r2SCAN gives rock-salt manganese monotelluride in Fm-3m a crystallographic density D_x of 6.13 g/cm^3, an energy above the convex hull of competing phases of 92 meV/atom and a cohesive energy per atom of 3.26 eV atom⁻¹. Measurements on MnTe (P63/mmc) find a cohesive energy of 585 kJ/mol, or 3.03 eV per atom (heats of formation). Measurements on MnTe (hexagonal, P63/mmc) find a density of 6 g/cm³ (298 K).

r2SCAN predicts that Ta13W3 in Amm2 has a crystallographic density D_x of 17.13 g/cm^3, an energy above the convex hull of competing phases of 23 meV/atom, a cohesive energy per atom of 7.99 eV atom⁻¹ and an electronic density of states at the Fermi level N(E_F) of 1.05 per eV per atom.

r2SCAN gives Li3Mg5PbBi3 in R3m a crystallographic density D_x of 5.17 g/cm^3, an energy above the convex hull of competing phases of 6 meV/atom and a cohesive energy per atom of 2.36 eV atom⁻¹.

r2SCAN gives Pd4Au3Zn in I4/mmm a crystallographic density D_x of 14.30 g/cm^3, an energy above the convex hull of competing phases of 24 meV/atom, a cohesive energy per atom of 3.75 eV atom⁻¹ and an electronic density of states at the Fermi level N(E_F) of 0.51 per eV per atom.

r²SCAN+rVV10 gives Li2Mn3I8 in R-3m a crystallographic density D_x of 4.84 g/cm^3 and a cohesive energy per atom of 2.92 eV atom⁻¹.

r²SCAN+rVV10 predicts that Pt2InSe3 in P-3m1 has a crystallographic density D_x of 9.73 g/cm^3, an energy above the convex hull of competing phases of 8 meV/atom, a cohesive energy per atom of 4.34 eV atom⁻¹ and an electronic density of states at the Fermi level N(E_F) of 0.26 per eV per atom.

r²SCAN+rVV10 gives K6PtSb2 in R-3m a crystallographic density D_x of 3.52 g/cm^3, an energy above the convex hull of competing phases of 45 meV/atom and a cohesive energy per atom of 2.38 eV atom⁻¹.

r2SCAN gives Ho5Si3C in P63/mcm a crystallographic density D_x of 7.87 g/cm^3, an energy above the convex hull of competing phases of 34 meV/atom and an electronic density of states at the Fermi level N(E_F) of 0.70 per eV per atom.

r²SCAN+U predicts that Li2WF6 in P-31m has a crystallographic density D_x of 5.39 g/cm^3 and an energy above the convex hull of competing phases of -42 meV/atom.

r2SCAN predicts that Cu2HgSnSe2S2 in C2 has a crystallographic density D_x of 6.05 g/cm^3, an energy above the convex hull of competing phases of 21 meV/atom and a cohesive energy per atom of 3.16 eV atom⁻¹.

r²SCAN+rVV10 predicts that Hg8Cd15MoSe16S8 in P1 has a crystallographic density D_x of 6.21 g/cm^3, an energy above the convex hull of competing phases of 104 meV/atom, a cohesive energy per atom of 2.58 eV atom⁻¹ and an electronic density of states at the Fermi level N(E_F) of 0.06 per eV per atom.

r2SCAN gives La3YO6 in Ia-3 a crystallographic density D_x of 5.71 g/cm^3, an energy above the convex hull of competing phases of 23 meV/atom and a cohesive energy per atom of 7.00 eV atom⁻¹.

r2SCAN gives La2Ga2Se in R-3m a crystallographic density D_x of 6.35 g/cm^3, an energy above the convex hull of competing phases of -45 meV/atom, a cohesive energy per atom of 4.66 eV atom⁻¹ and an electronic density of states at the Fermi level N(E_F) of 0.34 per eV per atom.

r²SCAN+rVV10 predicts that Mg2Ag3 in I4/mmm has a crystallographic density D_x of 7.05 g/cm^3, an energy above the convex hull of competing phases of 12 meV/atom, a cohesive energy per atom of 2.78 eV atom⁻¹ and an electronic density of states at the Fermi level N(E_F) of 0.27 per eV per atom.

r²SCAN+rVV10 predicts that CdSnGeAsP in P1 has a crystallographic density D_x of 5.28 g/cm^3, an energy above the convex hull of competing phases of 38 meV/atom and a cohesive energy per atom of 3.19 eV atom⁻¹.

r²SCAN+rVV10 predicts that VTeS in C2/m has a crystallographic density D_x of 5.37 g/cm^3, an energy above the convex hull of competing phases of 105 meV/atom, a cohesive energy per atom of 4.31 eV atom⁻¹ and an electronic density of states at the Fermi level N(E_F) of 0.40 per eV per atom.

r2SCAN predicts that In8Se in I4/mmm has a crystallographic density D_x of 6.95 g/cm^3, a cohesive energy per atom of 2.47 eV atom⁻¹ and an electronic density of states at the Fermi level N(E_F) of 0.45 per eV per atom.

r2SCAN predicts that Ba8GeW16O51(TeO3)7 in Cm has a crystallographic density D_x of 6.64 g/cm^3, an energy above the convex hull of competing phases of 12 meV/atom and a cohesive energy per atom of 5.84 eV atom⁻¹.

r2SCAN predicts that Al7W12TcO48 in P1 has a crystallographic density D_x of 5.10 g/cm^3, an energy above the convex hull of competing phases of 27 meV/atom and a cohesive energy per atom of 6.39 eV atom⁻¹.

r2SCAN gives Sr2LuSbO6 in P21/c (no spin) a crystallographic density D_x of 6.87 g/cm^3 and a cohesive energy per atom of 5.70 eV atom⁻¹. In experiments on Sr2LuSbO6 (cubic, Fm-3m), the density is 6.9 g/cm³.

r²SCAN+rVV10 gives CuHg2GaTe4 in I-42m a crystallographic density D_x of 7.07 g/cm^3, an energy above the convex hull of competing phases of 13 meV/atom and a cohesive energy per atom of 2.54 eV atom⁻¹.

r2SCAN gives tungsten tetraboride in P63/mmc a crystallographic density D_x of 9.13 g/cm^3, an energy above the convex hull of competing phases of 8 meV/atom, a cohesive energy per atom of 6.79 eV atom⁻¹ and an electronic density of states at the Fermi level N(E_F) of 0.09 per eV per atom.

r2SCAN predicts that YRh2Ge2 in I4/mmm has a crystallographic density D_x of 8.40 g/cm^3, an energy above the convex hull of competing phases of -41 meV/atom, a cohesive energy per atom of 5.51 eV atom⁻¹ and an electronic density of states at the Fermi level N(E_F) of 0.48 per eV per atom.

r2SCAN predicts that PdAu in Pmma (no spin) has a crystallographic density D_x of 15.52 g/cm^3, a cohesive energy per atom of 3.84 eV atom⁻¹ and an electronic density of states at the Fermi level N(E_F) of 0.56 per eV per atom.